First-principles data

[GGA-PBEsol] Ir2CoNi, (100)-oriented slab, ~7 Å thick, outermost Co replaced by Ru: avg. NN distance rNN = 2.526 Å, out-of-plane distance between the outermost atoms = 5.527 Å, distance from a substituted site to the nearest host atom in the film = 2.568 Å
[HSE06 hybrid DFT] cadmium telluride (CdTe) (#62), (001)-oriented surface, 11.5-Å-thick slab: avg. NN distance rNN = 2.800 Å, film thickness (nucleus to nucleus) = 9.869 Å, shortest interatomic contact = 2.720 Å
[GGA-PBEsol] GeTe, (100) film, about 12 Å thick, with Cd for the outermost Ge: avg. NN distance rNN = 2.880 Å, out-of-plane distance between the outermost atoms = 9.309 Å, distance from a substituted site to the nearest host atom in the film = 2.878 Å
[r2SCAN meta-GGA] Ti5Sn(100) surface (#65), 8.0-Å-thick slab: avg. NN distance rNN = 2.764 Å, film thickness (nucleus to nucleus) = 6.482 Å, shortest interatomic contact = 2.722 Å
[GGA-PBEsol] Na2PdSe2 (Cmc21), (100) surface, 7.4 Å film: avg. NN distance rNN = 2.579 Å, film thickness (nucleus to nucleus) = 6.080 Å, shortest interatomic contact = 2.319 Å
[r2SCAN meta-GGA] AuNiSb(110) surface (#216), 10.6-Å-thick slab: avg. NN distance rNN = 2.570 Å, film thickness (nucleus to nucleus) = 8.534 Å, shortest interatomic contact = 2.530 Å
[r2SCAN meta-GGA] Cu3Au-type Pt3Sn(111) surface, 4.6-Å-thick slab: avg. NN distance rNN = 2.780 Å, film thickness (nucleus to nucleus) = 2.605 Å, shortest interatomic contact = 2.755 Å
[r2SCAN meta-GGA] MgYPt2(110) surface (#225), 4.7-Å-thick slab: avg. NN distance rNN = 2.740 Å, film thickness (nucleus to nucleus) = 2.721 Å, shortest interatomic contact = 2.739 Å
[r2SCAN meta-GGA] Mg6AuZn(100) surface (#139), 4.6-Å-thick slab: avg. NN distance rNN = 2.865 Å, film thickness (nucleus to nucleus) = 3.163 Å, shortest interatomic contact = 2.749 Å
[r2SCAN meta-GGA] BaSrPt(110) surface (#216), 5.3-Å-thick slab: avg. NN distance rNN = 2.990 Å, film thickness (nucleus to nucleus) = 3.034 Å, shortest interatomic contact = 2.976 Å
[r2SCAN meta-GGA] Hf4BiAsP2(11-20) surface (#187), 3.7-Å-thick slab: avg. NN distance rNN = 2.589 Å, film thickness (nucleus to nucleus) = 3.717 Å, shortest interatomic contact = 2.518 Å
[r2SCAN meta-GGA] SrAuAs(11-20) surface (#187), 4.4-Å-thick slab: avg. NN distance rNN = 2.682 Å, film thickness (nucleus to nucleus) = 2.409 Å, shortest interatomic contact = 2.502 Å
[r2SCAN meta-GGA] CaIrSn (P-62m), (10-10) surface, 18.6 Å film: avg. NN distance rNN = 2.774 Å, film thickness (nucleus to nucleus) = 17.44 Å, shortest interatomic contact = 2.593 Å
[HSE06 hybrid DFT] In2MnNiO6(010) surface (#14), 10.6-Å-thick slab: avg. NN distance rNN = 1.935 Å, film thickness (nucleus to nucleus) = 9.955 Å, shortest interatomic contact = 1.773 Å
[HSE06 hybrid DFT] CsCdTlCl6(11-20) surface (#149), 10.2-Å-thick slab: avg. NN distance rNN = 2.618 Å, film thickness (nucleus to nucleus) = 9.939 Å, shortest interatomic contact = 2.390 Å
[r2SCAN meta-GGA] La2PdZn(110) surface (#11), 10.6-Å-thick slab: avg. NN distance rNN = 2.869 Å, film thickness (nucleus to nucleus) = 10.27 Å, shortest interatomic contact = 2.606 Å
[HSE06 hybrid DFT] FrZnI3(010) surface (#36), 14.7-Å-thick slab: avg. NN distance rNN = 2.895 Å, film thickness (nucleus to nucleus) = 12.36 Å, shortest interatomic contact = 2.568 Å
[r2SCAN meta-GGA] VAu (P21/m), (010) surface, 8.2 Å film: avg. NN distance rNN = 2.454 Å, film thickness (nucleus to nucleus) = 9.056 Å, shortest interatomic contact = 2.140 Å
[r2SCAN meta-GGA] Co3PtNi2(11-20) surface (#156), 5.1-Å-thick slab: avg. NN distance rNN = 2.372 Å, film thickness (nucleus to nucleus) = 4.215 Å, shortest interatomic contact = 2.299 Å
[GGA-PBEsol] hexagonal samarium oxide(0001) surface (#164), 11.5-Å-thick slab: avg. NN distance rNN = 2.315 Å, film thickness (nucleus to nucleus) = 9.804 Å, shortest interatomic contact = 2.250 Å
[r2SCAN meta-GGA] Ni2AuAgSn4(010) surface (#12), 10.2-Å-thick slab: avg. NN distance rNN = 2.592 Å, film thickness (nucleus to nucleus) = 8.273 Å, shortest interatomic contact = 2.521 Å
[r2SCAN meta-GGA] Au5Zn2Al2(010) surface (#12), 4.4-Å-thick slab: avg. NN distance rNN = 2.637 Å, film thickness (nucleus to nucleus) = 2.357 Å, shortest interatomic contact = 2.623 Å
[r²SCAN+D3(BJ)] ordered MoSSe0.5Te0.5 (#6), ultrathin sheet, 1 ML: avg. NN distance rNN = 2.471 Å, out-of-plane distance between the outermost atoms = 3.523 Å, unit-cell edge length a = 3.294 Å, cell length b = 5.678 Å
[r2SCAN meta-GGA] K2Cd3SnP4(010) surface (#8), 6.4-Å-thick slab: avg. NN distance rNN = 2.672 Å, film thickness (nucleus to nucleus) = 5.035 Å, shortest interatomic contact = 2.469 Å
[HSE06 hybrid DFT] Ga3Al2NP4(010) surface (#8), 3.7-Å-thick slab: avg. NN distance rNN = 2.105 Å, film thickness (nucleus to nucleus) = 2.947 Å, shortest interatomic contact = 1.807 Å
[r2SCAN meta-GGA] AuAgIn4(101) surface (#123), 7.6-Å-thick slab: avg. NN distance rNN = 2.834 Å, film thickness (nucleus to nucleus) = 5.725 Å, shortest interatomic contact = 2.807 Å
[HSE06 hybrid DFT] AgBiOSe(101) surface (#129), 11.0-Å-thick slab: avg. NN distance rNN = 2.463 Å, film thickness (nucleus to nucleus) = 10.82 Å, shortest interatomic contact = 2.128 Å
[GGA-PBEsol] Co (P6/mmm), (0001) surface, 4.0 Å film: avg. NN distance rNN = 2.304 Å, film thickness (nucleus to nucleus) = 2.285 Å, shortest interatomic contact = 2.250 Å
[HSE06 hybrid DFT] ordered Hg0.6Zn0.4Te(11-20) surface (#160), 9.0-Å-thick slab: avg. NN distance rNN = 2.686 Å, film thickness (nucleus to nucleus) = 7.543 Å, shortest interatomic contact = 2.612 Å
[GGA-PBEsol] TiW2AgAl5(010) surface (#42), 6.7-Å-thick slab: avg. NN distance rNN = 2.644 Å, film thickness (nucleus to nucleus) = 4.806 Å, shortest interatomic contact = 2.561 Å
[r2SCAN meta-GGA] Nb5W3(110) surface (#123), 6.8-Å-thick slab: avg. NN distance rNN = 2.741 Å, film thickness (nucleus to nucleus) = 4.587 Å, shortest interatomic contact = 2.714 Å
[r2SCAN meta-GGA] Zr2AuB2(110) surface (#65), 9.1-Å-thick slab: avg. NN distance rNN = 2.221 Å, film thickness (nucleus to nucleus) = 8.255 Å, shortest interatomic contact = 1.677 Å